At the DFT-r2SCAN level, Cu1 Pt1 W1 [#129] shows a mean Bader basin volume (W) of 14.5 Å³, a mean Bader basin volume (Pt) of 16.9 Å³ and a mean Bader basin volume (Cu) of 11.2 Å³.